Compound, Space group, Case, Method, Remark, Result
amorphous In2O3, -, "O atom (bonded to 4 In; 3.48 Å from the defect) at interstitial H (charge -1; as a hydroxyl; nearest metals In at 2.3 Å, In at 2.6 Å, In at 2.7 Å, In at 2.8 Å and In at 3.0 Å)", r²SCAN, "such values missed their lab check; a learned potential made the glass; it may ionize in a larger cell; metals trap two of the electrons, and in HSE06 such forms are almost never as stable as charge +1; includes a lasting rearrangement of the glass", oxygen-17 quadrupolar coupling C_Q -1.16 MHz; η (EFG) 0.49
ruthenium, P6₃/mmc, "free-standing (0001) nanofilm (thickness 0.64 nm), 3 atomic layers, with 7.9 N atoms/nm² adsorbed in an ordered layer on the top face, 300 K, current along [1-100]", PBEsol on rescaled r²SCAN geometries, not checked against measurements, ballistic conductance per unit width 12.5 G₀/nm; G_ballistic/A 1.52 ×10¹⁵ S/m²; ballistic conductance per unit area relative to bulk 1.08; σ/σ_bulk (same constant τ) 0.621; ballistic conductance ratio G/G_clean (same crystallographic direction) 0.940
monoclinic zirconia, P2₁/c, "Hᵢ–Hᵢ, charge 0, C1 symmetry", HSE06 at r²SCAN's lattice, -, H–H bond length at the defect 0.747 angstrom
threefold-coordinated (sp²) amorphous BN, -, "one N2 molecule, at one cell's lowest site, centred 2.74 Å from the nearest atom of the undisturbed glass, closest contact N to B 2.82 Å", r²SCAN+rVV10, "not checked against measurements; the glass is a bond-switching model; for the intact gas, which may also react with the glass", "solution energy (relative to the free gas, negative if bound) 0.04 eV; ZPE correction to the solution energy 0.04 eV"
germanium-I, -, "B_Ge, at the measured lattice, charge -1, Td symmetry, local vibrational mode: the only one, 3-fold degenerate", r²SCAN, -, change in harmonic wavenumber when the defect's boron-11 atom is replaced by boron-10 24.2 cm-1
reaction Rh(C2H4)2(Cp)* → Rh(cyclo[CCHCHCHCH])(C2H4)2* + H* on Rh(111) precovered with 12.7 H per nm², -, 1.57 nm² cell, rev-vdW-DF2, this method missed its lab check on clean surfaces' barriers, "forward activation barrier from the adsorbed reactant 0.42 eV; E_TS(covered) − E_TS(clean), both relative to the gas phase 0.17 eV"
an O vacancy with added N near the interface of amorphous Al2O3 on amorphous In3GaZn2O8, -, 6.7 Å into the amorphous In3GaZn2O8 from interface 2, r²SCAN, one site in one model; a metastable level in HSE06; the glass itself may hold the carrier; the same calculation in HSE06 missed its lab check, "ε(0/-1) − E_VBM, a-In₃GaZn₂O₈ 0.69 eV"
shorted W(110)/t-ZrO₂(100) (P42/nmc)/W(110) capacitor, -, "8 cation planes thick, clamped to the polar phase's lattice, pseudocubic indices, fourfold axis in the plane along the polar phase's long axis, bcc W strained to fit the film, abrupt single-domain model", TASK on r²SCAN+rVV10 geometries, not checked against measurements, magnitude of the film's internal electric field along the surface normal 0.6 MV/cm
"amorphous Si₂N₂O surface bearing 1.7 NH₂ groups, 3.4 OH groups and 3.4 NH groups per square nanometer", -, "etch step (*NH)2(*O)SiF + HF(g) + HF(g) → (*NH)(*O)SiF2 + *NH2 + HF(g) (HF breaking the Si-N back bond, with a second HF as the proton's relay), at the Si that starts bonded to F at 1.59, O at 1.64, N at 1.69 and N at 1.71 Å, whose 1.71 Å bond breaks, 1.18 nm² cell", r²SCAN+rVV10, "its edge-sharing tetrahedra may be unusually reactive; one patch of a glass that a learned potential made; one site of one small amorphous model; the surface is metastable, as it has a lower form", length of the new silicon–fluorine bond in the reaction product 1.58 angstrom; length of the new nitrogen–hydrogen bond in the reaction product 1.01 angstrom
non-crystalline InGaZnO₄ formed by cooling at 270 kelvin per picosecond, -, "Zn atom (bonded to 5 O; 3.97 Å from the defect) at an O vacancy (charge 0; the missing O was bonded to 2 In and 1 Ga; nearest metals In at 1.7 Å, In at 2.1 Å, Ga at 2.4 Å, Ga at 3.1 Å and Ga at 3.4 Å)", LAK on r²SCAN geometries, such values missed their lab check; a learned potential made the glass; the structure isn't a minimum in HSE06, zinc-67 quadrupolar coupling C_Q -14.7 MHz
amorphous SiO₂ surface bearing 4.1 OH groups per nm², -, "reaction Mo(CO)6 → Mo(CO)5* + CO at a full inhibitor layer of 1,3-dimethylimidazol-2-ylidene (bound by IMe + H* → C5H9N2*; 0.7 per nm²), 1.45 nm² cell, gas at 10 Pa", transition-state theory on HSE06-D3(BJ)//r²SCAN+rVV10, not checked against measurements; an unconfirmed saddle; one patch of a glass that a learned potential made; the slab has a lower form; with estimated vibrations, "activation energy for reaction out of the adsorbed state from the Arrhenius equation at 250 °C 1.14 eV; log10 of the first-order rate constant for reaction of the adsorbed species, in s⁻¹, at 250 °C 1.4; log10 of the reverse rate constant in s⁻¹ at 250 °C 3.9; log10 of the reaction probability at 250 °C -9.7"
free-standing monolayer SnS (puckered), -, -, r²SCAN+rVV10, such values missed their lab check, E_VBM − E_vac -4.95 eV
pristine copper (111) substrate, -, "C atom (in C5O5W; bonded to O and W; one of 3 alike) of reacted W(CO)6 (split into C5O5W (on Cu) and CO (on Cu)), coverage 1.14 per nm²", r²SCAN ΔSCF on r²SCAN+rVV10 geometries, "its lab check passed, but had no case like this; other products may be lower", "E_B(C 1s) (E_F = 0, calibrated to one experimental line) 286.02 eV"
a-Si₃N₄ with 4.3 NH₂/nm² and 4.3 NH/nm², -, "etch step (*N)2SiF2 + HF(g) → (*N)SiF3 + *NH (HF breaking the Si-N back bond, with a neighbouring group of the surface as the proton's relay; once the site has reacted with 1 HF), at the Si that starts bonded to F at 1.59, F at 1.60, N at 1.72 and N at 1.73 Å, whose 1.73 Å bond breaks, 1.16 nm² cell", HSE06-D3(BJ)//r²SCAN+rVV10, "its edge-sharing tetrahedra may be unusually reactive; one patch of a glass that a learned potential made; one site of one small amorphous model; the surface is metastable, as it has a lower form", "calculated electronic gap of the thin slab model with surface-bound products, counting surface states 4.54 eV"
bare monoclinic HfO2(-111), -, "ligand transfer O* + PCl3 → O-PCl2* + Cl*, which hands Cl to a top Hf atom (originally bonded to 6 O), 1.31 nm² cell", transition-state theory on HSE06-D3(BJ)//r²SCAN+rVV10, not checked against measurements; the ligand ends on another atom, log10 of the kinetic constant in s⁻¹ for the adsorbed molecule passing over the barrier at 150 °C 11.6; log10 of the kinetic constant in s⁻¹ for the adsorbed molecule passing over the barrier at 250 °C 11.8; log10 of the kinetic constant in s⁻¹ for the adsorbed molecule passing over the barrier at 350 °C 11.9
gas-phase dissociative electron attachment e⁻ + Zr(iPr)Cl3 → Zr(iPr)Cl2⁻ (rearranged) + Cl, -, -, PBE0-D3(BJ)//ωB97X-D3(BJ), not checked against measurements; a ground state's spin is unsure, "E_th (thermochemical, 0 K) 4.20 eV"